First-principles data

An ultrathin sheet of AlCuTe₂ in Pm (layer count 1) was studied in r²SCAN+D3(BJ), where its cleavage energy equals 0.3 J/m².

An ultrathin sheet of AlCdCl₄ in P1̄ (layer count 1) was studied in PET-MAD-S 1.6+D3(BJ) (machine-learned potential), where its cleavage energy equals 0.2 J/m².

An ultrathin sheet of HfSe₆Ta₂ in C2/m (2L) was studied in r²SCAN+D3(BJ), where its cleavage energy equals 0.5 J/m².

Within SevenNet-0+D3(BJ) (machine-learned potential), an ultrathin sheet of S₂Sb₂Te in R3m (3L) is found to have a cleavage energy of 0.4 J/m².

An ultrathin sheet of MgO₄Sn₃ in I4mm (2L) was studied in PET-OMat-S+D3(BJ) (machine-learned potential), where its cleavage energy equals 0.7 J/m².

Within LDA, an ultrathin sheet of HfTe in P4/nmm (2L) is found to have a cleavage energy of 0.5 J/m².

An ultrathin sheet of InSbSe₃ in P3m1 (2L) was studied in HSE06+D3, where its cleavage energy equals 0.3 J/m².

Within CHGNet 0.3.0+D3(BJ) (machine-learned potential), a sheet of UO2F2 in R-3m (2 layers) is found to have a cleavage energy of 0.1 J/m².

An ultrathin sheet of Mo₄S₅Se₂Te in Pm (layer count 1) was studied in PET-MAD-S 1.6+D3(BJ) (machine-learned potential), where its cleavage energy equals 0.4 J/m².

An ultrathin sheet of Hf₂S₁₀SnTi₂ in C2/m (2L) was studied in rVV10, where its cleavage energy equals 0.4 J/m².

Within rev-vdW-DF2, an ultrathin sheet of AgBiP₂Se₆ in R3̄ (layer count 1) is found to have a cleavage energy of 0.3 J/m².

Within HSE06+D3, a sheet of MoSSe in Pnnm (1 layer) is found to have a cleavage energy of 0.3 J/m².